Simulation summary

DFT-PBEsol gives Sr2Ti2Sb2OF2 (No. 139) an average volume per atom of 19.1 Å³/atom.